Within B2GP-PLYP-D3(BJ)//ωB97X-D3(BJ), the gas-phase dissociative ionization e⁻ + In(allyl)2 → In(allyl)⁺ + allyl + 2 e⁻ (remark: not checked against measurements) is found to have a thermochemical threshold energy at 0 K of 7.12 eV.
Within r²SCAN-D4//ωB97X-D3(BJ), SiBrI⁻ formation by electron attachment to gas-phase SiBr2I with loss of a neutral bromine atom (remark: not checked against measurements) is found to have a thermochemical threshold energy at 0 K of 0.77 eV.
Within CCSD(T)//ωB97X-D3(BJ), the gas-phase ion-pair formation e⁻ + dmamp → CH2NMe2⁻ + Me2CO⁺ + e⁻ (parent molecule: 1-dimethylamino-2-methyl-2-propoxyl radical) (remark: not checked against measurements) is found to have a thermochemical threshold energy at 0 K of 9.61 eV.
the gas-phase dissociative ionization e⁻ + AlH(NEtMe2) → Al(NEtMe2) + H⁺ + 2 e⁻ was studied in PBE0-D3(BJ)//ωB97X-D3(BJ) (remark: not checked against measurements), where its thermochemical threshold energy at 0 K equals 16.55 eV.
the gas-phase dissociative electron attachment e⁻ + Te(tBu)2 → Te(tBu)⁻ + tBu was studied in CCSD(T)//ωB97X-D3(BJ) (remark: not checked against measurements), where its thermochemical threshold energy at 0 K equals 0.16 eV.
Within r²SCAN-D4//ωB97X-D3(BJ), the gas-phase electron-impact dissociative ionization e + PHF → PH⁺ + F + 2e (remark: not checked against measurements) is found to have a thermochemical threshold energy at 0 K of 15.06 eV.
the gas-phase ion-pair formation e⁻ + ZnCl(hmds) → ZnCl⁻ + hmds⁺ (rearranged) + e⁻ (hmds: bis(trimethylsilyl)amido) was studied in r²SCAN-D4//ωB97X-D3(BJ) (remark: not checked against measurements), where its thermochemical threshold energy at 0 K equals 7.48 eV.
Within ωB97M-V//ωB97X-D3(BJ), the dissociative (e,2e) reaction of gas-phase Cl2O leading to neutral ClO and the Cl⁺ ion (remark: not checked against measurements) is found to have a thermochemical threshold energy at 0 K of 14.44 eV.
Within B2GP-PLYP-D3(BJ)//ωB97X-D3(BJ), the dissociative (e,2e) reaction of gas-phase SbO2F leading to neutral SbO2 and the F⁺ ion (remark: not checked against measurements) is found to have a thermochemical threshold energy at 0 K of 21.12 eV.
Within B2GP-PLYP-D3(BJ)//ωB97X-D3(BJ), the SF5⁻ + CF3⁺ ion-pair channel of gas-phase CF3SF5 under electron impact (parent molecule: trifluoromethylsulfur pentafluoride) (remark: not checked against measurements) is found to have a thermochemical threshold energy at 0 K of 7.65 eV.
Within B2GP-PLYP-D3(BJ)//ωB97X-D3(BJ), the gas-phase dissociative ionization e⁻ + GeMe(OMe)3 → Ge(OMe)3⁺ + CH3 + 2 e⁻ (remark: not checked against measurements) is found to have a thermochemical threshold energy at 0 K of 10.38 eV.
Within ωB97M-V//ωB97X-D3(BJ), the gas-phase ion-pair formation e⁻ + Ru(cod)(CO) → Ru(cod)⁻ + CO⁺ + e⁻ (cod: 1,5-cyclooctadiene) (remark: not checked against measurements) is found to have a thermochemical threshold energy at 0 K of 15.69 eV.